Compound & Symmetry & Theory & Result \\
\hline
MnZrO$_3$ & R$\bar{3}$ & r2SCAN+U & ∂E$_g$/∂p -31.8 meV/GPa; computed volume deformation potential of the band gap a$_V$ 4.81 eV; computed slope of the minimum direct gap vs. ln(V/V$_0$) 4.82 eV; d ln μ/d ln V of the magnetic moment μ 0.10; incompressibility K 151 GPa \\
AlSn$_4$Sb$_5$ & R3m & r2SCAN+rVV10 & ∂E$_g$/∂p -307 meV/GPa; computed volume deformation potential of the band gap a$_V$ 5.34 eV; computed slope of the minimum direct gap vs. ln(V/V$_0$) 1.20 eV; incompressibility K 17.4 GPa \\
MnFe(PO$_4$)$_2$ & P2$_1$/m & r2SCAN+U & ∂E$_g$/∂p 0.3 meV/GPa; computed volume deformation potential of the band gap a$_V$ -0.02 eV; computed slope of the minimum direct gap vs. ln(V/V$_0$) -0.02 eV; d ln μ/d ln V of the magnetic moment μ 0.09; incompressibility K 60.9 GPa \\
KAuCl4 & P21/c & r2SCAN+rVV10 & ∂E$_g$/∂p -89.3 meV/GPa; computed volume deformation potential of the band gap a$_V$ 1.43 eV; computed slope of the minimum direct gap vs. ln(V/V$_0$) 1.43 eV; incompressibility K 16.0 GPa \\
Ba$_3$SrRu$_2$O$_9$ & C2/c & r2SCAN meta-GGA & ∂E$_g$/∂p -10.4 meV/GPa; computed volume deformation potential of the band gap a$_V$ 0.98 eV; computed slope of the minimum direct gap vs. ln(V/V$_0$) 0.94 eV; d ln μ/d ln V of the magnetic moment μ 0.40; incompressibility K 95.1 GPa \\
stannite CuZn$_2$GaS$_4$ & - & r2SCAN meta-GGA & ∂E$_g$/∂p 69.8 meV/GPa; computed volume deformation potential of the band gap a$_V$ -5.72 eV; computed slope of the minimum direct gap vs. ln(V/V$_0$) -5.72 eV; incompressibility K 82.1 GPa \\
BaSrTa2O7 & Immm & r2SCAN meta-GGA & ∂E$_g$/∂p 8.6 meV/GPa; computed volume deformation potential of the band gap a$_V$ -1.05 eV; incompressibility K 122 GPa \\
CsCuO$_2$ & Cmcm & r2SCAN meta-GGA & ∂E$_g$/∂p 5.9 meV/GPa; computed volume deformation potential of the band gap a$_V$ -0.18 eV; computed slope of the minimum direct gap vs. ln(V/V$_0$) 0.25 eV; incompressibility K 29.6 GPa \\
NaAlSe$_2$ & I4/mcm & r2SCAN meta-GGA & ∂E$_g$/∂p 118 meV/GPa; computed volume deformation potential of the band gap a$_V$ -3.61 eV; computed slope of the minimum direct gap vs. ln(V/V$_0$) -4.11 eV; incompressibility K 30.5 GPa \\
CuGa(SO$_4$)$_2$ & C2/m & r2SCAN meta-GGA & ∂E$_g$/∂p -219 meV/GPa; computed volume deformation potential of the band gap a$_V$ 4.92 eV; computed slope of the minimum direct gap vs. ln(V/V$_0$) 4.41 eV; incompressibility K 22.4 GPa \\
C$_7$H$_{11}$NO$_7$ & P2$_1$ & r2SCAN+rVV10 & ∂E$_g$/∂p -85.1 meV/GPa; computed volume deformation potential of the band gap a$_V$ 1.52 eV; computed slope of the minimum direct gap vs. ln(V/V$_0$) 1.62 eV; incompressibility K 17.9 GPa \\
Rb$_2$ThCl$_8$ & C2/m & r2SCAN+rVV10 & ∂E$_g$/∂p -297 meV/GPa; computed volume deformation potential of the band gap a$_V$ 1.33 eV; computed slope of the minimum direct gap vs. ln(V/V$_0$) 1.33 eV; incompressibility K 4.5 GPa \\
Ca$_4$SiN$_4$ & P$\bar{1}$ & r2SCAN meta-GGA & ∂E$_g$/∂p 29.3 meV/GPa; computed volume deformation potential of the band gap a$_V$ -2.90 eV; computed slope of the minimum direct gap vs. ln(V/V$_0$) -3.04 eV; incompressibility K 99.0 GPa \\
Na2Yb2B2TeO10 & P21/c & r2SCAN meta-GGA & ∂E$_g$/∂p 9.2 meV/GPa; computed volume deformation potential of the band gap a$_V$ -1.01 eV; computed slope of the minimum direct gap vs. ln(V/V$_0$) -1.03 eV; d ln μ/d ln V of the magnetic moment μ -0.05; incompressibility K 110 GPa \\
NbIrCuIn & F$\bar{4}$3m & r2SCAN meta-GGA & ∂E$_g$/∂p 4.2 meV/GPa; computed volume deformation potential of the band gap a$_V$ -0.83 eV; computed slope of the minimum direct gap vs. ln(V/V$_0$) -1.31 eV; incompressibility K 196 GPa \\
Li$_4$Mn$_3$V(PO$_4$)$_4$ & Pm & r2SCAN+U & ∂E$_g$/∂p 18.0 meV/GPa; computed volume deformation potential of the band gap a$_V$ -1.68 eV; computed slope of the minimum direct gap vs. ln(V/V$_0$) -1.59 eV; d ln μ/d ln V of the magnetic moment μ 0.05; incompressibility K 93.2 GPa \\
Na$_3$Ca$_2$BiO$_6$ & Fddd & r2SCAN meta-GGA & ∂E$_g$/∂p 39.3 meV/GPa; computed volume deformation potential of the band gap a$_V$ -3.23 eV; computed slope of the minimum direct gap vs. ln(V/V$_0$) -3.41 eV; incompressibility K 82.2 GPa \\
Ca$_3$SnSi$_2$O$_9$ & P2$_1$/c & r2SCAN meta-GGA & ∂E$_g$/∂p 59.6 meV/GPa; computed volume deformation potential of the band gap a$_V$ -7.06 eV; computed slope of the minimum direct gap vs. ln(V/V$_0$) -7.25 eV; incompressibility K 119 GPa \\
GaGeSe3 & P-31m & r2SCAN+rVV10 & ∂E$_g$/∂p -42.1 meV/GPa; computed volume deformation potential of the band gap a$_V$ 1.14 eV; computed slope of the minimum direct gap vs. ln(V/V$_0$) -0.90 eV; incompressibility K 27.1 GPa \\
NaSbP$_2$S$_6$ & P2$_1$ & r2SCAN meta-GGA & ∂E$_g$/∂p -61.9 meV/GPa; computed volume deformation potential of the band gap a$_V$ 1.01 eV; computed slope of the minimum direct gap vs. ln(V/V$_0$) 0.91 eV; incompressibility K 16.4 GPa \\
caesium tetraiodomercurate & P2$_1$/m & r2SCAN+rVV10 & ∂E$_g$/∂p -201 meV/GPa; computed volume deformation potential of the band gap a$_V$ 2.12 eV; computed slope of the minimum direct gap vs. ln(V/V$_0$) 2.12 eV; incompressibility K 10.6 GPa \\
caesium tetrachloromercurate & Pnma & r2SCAN+rVV10 & ∂E$_g$/∂p -70.6 meV/GPa; computed volume deformation potential of the band gap a$_V$ 0.89 eV; computed slope of the minimum direct gap vs. ln(V/V$_0$) 0.89 eV; incompressibility K 12.6 GPa \\
Zr2ON2 & P1 & r2SCAN meta-GGA & ∂E$_g$/∂p -3.8 meV/GPa; computed volume deformation potential of the band gap a$_V$ 0.81 eV; computed slope of the minimum direct gap vs. ln(V/V$_0$) 0.32 eV; incompressibility K 212 GPa \\
Ba4SrTe5 & I4/mmm & r2SCAN+rVV10 & ∂E$_g$/∂p -63.2 meV/GPa; computed volume deformation potential of the band gap a$_V$ 2.09 eV; computed slope of the minimum direct gap vs. ln(V/V$_0$) 2.02 eV; incompressibility K 33.0 GPa \\